Calculated properties

With r2SCAN meta-GGA, we obtain for GdC$_2$ in I4/mmm, No. 139 a zz component of the Gd electric-field-gradient tensor in its principal axis system of -24.0 ×10²¹ V/m², an asymmetry parameter η of the Gd EFG tensor of 0.00, an unsigned quadrupole coupling constant (QCC) of Gd of 738 MHz, a highest-frequency Gd NQR line of 369 MHz, a zz component of the C electric-field-gradient tensor in its principal axis system of -6.00 ×10²¹ V/m² and an asymmetry parameter η of the C EFG tensor of 0.00.
Calculations on LaMg$_9$Ag$_3$ in C2/m, No. 12 with r2SCAN meta-GGA yield a zz component of the La electric-field-gradient tensor in its principal axis system of 4.74 ×10²¹ V/m², an asymmetry parameter η of the La EFG tensor of 0.01, an unsigned quadrupole coupling constant (QCC) of La of 23.6 MHz and a highest-frequency La NQR line of 5.06 MHz.
Calculations on Ca$_4$MgAu in F$\bar{4}$3m, No. 216 with r2SCAN meta-GGA yield a zz component of the Mg electric-field-gradient tensor in its principal axis system of -0.50 ×10²¹ V/m², an asymmetry parameter η of the Mg EFG tensor of 0.00, an unsigned quadrupole coupling constant (QCC) of Mg of 2.40 MHz and a highest-frequency Mg NQR line of 0.721 MHz.
With r2SCAN meta-GGA, we obtain for TiB in Cmcm a zz component of the Ti electric-field-gradient tensor in its principal axis system of 1.52 ×10²¹ V/m², an asymmetry parameter η of the Ti EFG tensor of 0.93, an unsigned quadrupole coupling constant (QCC) of Ti of 9.08 MHz, a highest-frequency Ti NQR line of 1.77 MHz, a zz component of the B electric-field-gradient tensor in its principal axis system of -0.11 ×10²¹ V/m² and an asymmetry parameter η of the B EFG tensor of 0.27.
With r²SCAN+rVV10, we obtain for C$_{10}$H$_8$Br$_2$N$_2$Pd in C2/c, No. 15 a zz component of the N electric-field-gradient tensor in its principal axis system of -4.00 ×10²¹ V/m², an asymmetry parameter η of the N EFG tensor of 0.11, an unsigned quadrupole coupling constant (QCC) of N of 1.98 MHz, a highest-frequency N NQR line of 1.54 MHz, a zz component of the Br electric-field-gradient tensor in its principal axis system of 41.5 ×10²¹ V/m² and an asymmetry parameter η of the Br EFG tensor of 0.11.
Calculations on Sr8La in I4/mmm with r2SCAN meta-GGA yield a zz component of the La electric-field-gradient tensor in its principal axis system of -1.33 ×10²¹ V/m², an asymmetry parameter η of the La EFG tensor of 0.00, an unsigned quadrupole coupling constant (QCC) of La of 6.63 MHz and a highest-frequency La NQR line of 1.42 MHz.
Calculations on Ba$_2$AgZn in P4/mmm, No. 123 with r2SCAN meta-GGA yield a zz component of the Ba electric-field-gradient tensor in its principal axis system of -0.26 ×10²¹ V/m², an asymmetry parameter η of the Ba EFG tensor of 0.14, an unsigned quadrupole coupling constant (QCC) of Ba of 1.47 MHz, a highest-frequency Ba NQR line of 0.737 MHz, a zz component of the Ag electric-field-gradient tensor in its principal axis system of 2.40 ×10²¹ V/m² and an asymmetry parameter η of the Ag EFG tensor of 0.00.
Calculations on PbMnIrO6 in P-31c with r²SCAN+U yield a zz component of the Pb electric-field-gradient tensor in its principal axis system of -11.7 ×10²¹ V/m², an asymmetry parameter η of the Pb EFG tensor of 0.00, a zz component of the Mn electric-field-gradient tensor in its principal axis system of 0.97 ×10²¹ V/m², an asymmetry parameter η of the Mn EFG tensor of 0.00, an unsigned quadrupole coupling constant (QCC) of Mn of 7.75 MHz and a highest-frequency Mn NQR line of 2.32 MHz.
With r2SCAN meta-GGA, we obtain for La2Co2Ga in Immm a zz component of the La electric-field-gradient tensor in its principal axis system of -6.25 ×10²¹ V/m², an asymmetry parameter η of the La EFG tensor of 0.23, an unsigned quadrupole coupling constant (QCC) of La of 31.1 MHz, a highest-frequency La NQR line of 6.64 MHz, a zz component of the Co electric-field-gradient tensor in its principal axis system of 4.30 ×10²¹ V/m² and an asymmetry parameter η of the Co EFG tensor of 0.68.
Calculations on CaSc$_2$O$_4$ in Pnma, No. 62 with r2SCAN meta-GGA yield a zz component of the Ca electric-field-gradient tensor in its principal axis system of 0.70 ×10²¹ V/m², an asymmetry parameter η of the Ca EFG tensor of 1, an unsigned quadrupole coupling constant (QCC) of Ca of 0.688 MHz and a highest-frequency Ca NQR line of 0.132 MHz.
With r2SCAN meta-GGA, we obtain for NiAs-type CrSe a zz component of the Cr electric-field-gradient tensor in its principal axis system of -0.33 ×10²¹ V/m², an asymmetry parameter η of the Cr EFG tensor of 0.00, an unsigned quadrupole coupling constant (QCC) of Cr of 1.20 MHz, a highest-frequency Cr NQR line of 0.602 MHz, a zz component of the Se electric-field-gradient tensor in its principal axis system of -0.48 ×10²¹ V/m² and an asymmetry parameter η of the Se EFG tensor of 0.00.
With r2SCAN meta-GGA, we obtain for LaPd$_2$Ag in Pmmn, No. 59 a zz component of the La electric-field-gradient tensor in its principal axis system of -7.25 ×10²¹ V/m², an asymmetry parameter η of the La EFG tensor of 0.04, an unsigned quadrupole coupling constant (QCC) of La of 36.1 MHz, a highest-frequency La NQR line of 7.73 MHz, a zz component of the Pd electric-field-gradient tensor in its principal axis system of 7.27 ×10²¹ V/m² and an asymmetry parameter η of the Pd EFG tensor of 0.35.